{"formula": "amorphous Al2O3 with a surface OH density of 7.2 nm⁻²", "case": "C atom (in C12H33HfN4; bonded to 3 H and C; 3.8 Å above the adsorbate-free surface's top heavy atom; one of 3 alike) of reacted Hf(NEtMe)4 (turned into C12H33HfN4 (with H from the slab, on O)), adsorbed at an areal density of 0.45/nm²", "xc": "r2SCAN+rVV10", "remark": "one small patch, and a learned potential made the glass; the surface is metastable, as it has a lower form; other products may be lower", "bond distance R(C–H) [Å]": 1.09, "bond length d(C-C) [Å]": 1.52}
{"formula": "amorphous SiO2 with a surface OH density of 4.1 nm⁻²", "case": "C atom (in a molecule with no bond to the surface; bonded to H and 2 C; one of 5 alike) of intact adsorbed benzaldehyde, adsorbed at an areal density of 0.69/nm²", "xc": "r2SCAN+rVV10", "remark": "one small patch, and a learned potential made the glass; the surface is metastable, as it has a lower form; at best metastable, as a reacted form is lower", "bond distance R(C–H) [Å]": 1.08, "bond length d(C-C) [Å]": 1.39, "height relative to the topmost heavy atom of the surface before adsorption [Å]": -0.2}